Computed values

| crystal | symmetry | system | theory | remark | result |
|---|---|---|---|---|---|
| face-centered cubic iridium | - | substitutional Ta atom | DFT-PBEsol | this method missed its lab check | principal value of the isotropic elastic dipole tensor, P (positive = expansive) 6.6 eV |
| Al(NH$_2$) + F channel of gas-phase AlF(NH$_2$) dissociation | - | - | r2SCAN-D4//ωB97X-D3(BJ) | not checked against measurements | bond strength (BDE, 0 K) 5.18 eV |
| HfZrO4 | Pc | Al on Hf's site, polar orthorhombic phase, Hf and Zr in alternate (001) planes, charge -1, atom: Hf with 7 O at 2.01 to 2.29 Å, 3.7 Å from the defect | DFT (r2SCAN) | - | net Bader charge on Hf in the ground state 2.65 e; Δq$_{Bader}$(Hf) relative to the pristine bulk -0.01 e |
| Ga$_2$O$_3$ in the amorphous phase | - | Ga atom (neighbours O at 1.82, 1.83, 1.88 and 1.96 Å; nearest metal Ga at 3.16 Å; 2.49 Å from the defect) at interstitial H (charge +1; as a hydroxyl; nearest metals Ga at 2.5 Å, Ga at 2.7 Å, Ga at 2.8 Å, Ga at 2.8 Å and Ga at 2.8 Å) | DFT (r2SCAN) | such values missed their lab check; a learned potential made the glass | gallium-71 quadrupolar coupling C_Q 23.3 MHz; asymmetry parameter of the nuclear quadrupole interaction 0.84 |
| α-quartz silicon dioxide | - | Pt interstitial, total spin moment of 0 μB in the 0 charge state and 1 μB in the -1 charge state | DFT (r2SCAN) | one charge is never the lowest (negative U); one vibration describes it poorly; from an extrapolated curve; such barriers missed their lab check, and real ones can be far lower | E$_b$,n (classical, CC diagram, q = 0 before capture) 0.12 eV; Marcus barrier height for electron trapping at the defect with charge 0 0.09 eV; non-radiative hole-capture barrier by Marcus theory, starting from charge state -1 1.38 eV |
| Si–O bond cleavage in Si(OH)$_3$-OB(OH)$_2$ (a borosilicate glass cluster model) by HF$_2$⁻ in aqueous solution | - | 3 additional explicit H₂O, etchant at 1 mol L⁻¹, associative reaction path | ωB97M-V/SMD//B3LYP-D4 | this method missed its lab check | Gibbs free energy change from the separated reactants to the product complex at 25 °C -11.7 kJ mol⁻¹ |
| gaseous AlOI⁺ | - | doublet, cation of: iodooxoaluminium | ωB97X-D3(BJ) | - | Hirshfeld charge q(Al) 0.93 e; Hirshfeld charge q(O) -0.15 e; Hirshfeld charge q(I) 0.22 e; net Hirshfeld spin population at the Al site 0.07; net Hirshfeld spin population at the O site 0.93; net Hirshfeld spin population at the I site 0.00 |
| surface decomposition of Ta(CH$_3$)$_2$Cl$_2$* to Ta(CH$_3$)$_2$Cl* + Cl* on the Si termination of TaSi$_2$(10$\bar{1}$2) | - | - | optB88-vdW//rev-vdW-DF2 | this method puts whole depositions too far uphill; the surface itself rearranges | reaction energy at infinite separation of the adsorbed species -0.61 eV |
| gas-phase dissociative ionization e⁻ + BBr3(thf) → BBr3⁺ + THF + 2 e⁻ | - | thf: tetrahydrofuran | PBE0-D3(BJ)//ωB97X-D3(BJ) | not checked against measurements | thermochemical threshold at 0 K 10.99 eV |
| gas-phase dissociation GeHMe2Cl⁺ → GeHMe2⁺ + Cl | - | - | ωB97M-V//ωB97X-D3(BJ) | not checked against measurements | dissociation energy D_0 1.24 eV |
| pristine Ru(0001) | - | reaction [C5H6O2]H* + Hf(NMe2)4 → [C5H6O2]Hf(NMe2)3* + HNMe2 (Hf(NMe2)4 = tetrakis(dimethylamido)hafnium) at a full inhibitor layer of acetylacetone (enol) (bound by Hacac → C5H7O2* + ½ H2; 2.5 per nm²), 1.57 nm² supercell, gas pressure 10 Pa | transition-state theory on optB88-vdW//r2SCAN+rVV10 | not checked against measurements; with estimated vibrations | activation energy of the reaction from the adsorbed state, from the local Arrhenius slope at 250 °C 0.46 eV; base-10 logarithm of the unimolecular rate constant from the adsorbed state in s⁻¹ at 250 °C 4.2; log10 of the rate constant of the reverse reaction in s⁻¹ at 250 °C 0.1; Arrhenius activation energy of the gaseous product's desorption step, 250 °C 0.79 eV; log10(k$_{des}$/s⁻¹) of the gaseous product at 250 °C 10.5; log10 of the fraction of impinging molecules that react at 250 °C -4.8 |
| clean Si(111)-2×2 with adatoms | - | band of the antisymmetric Si-H stretch of SiH2 bonded to C and Si (one mode per cell) at the reacting site after the step SiH3CH3(g) → SiH2CH3* + H* (at an adatom and the nearest rest atom (bare Si and bare Si)), 1.5 nm² cell | r2SCAN+rVV10 | not checked against measurements; this method's intensities are noisy on Si and Ge, and weak ones by twofold or more; the product may have lower forms | surface-normal component of the infrared intensity per cell 0.7 km/mol |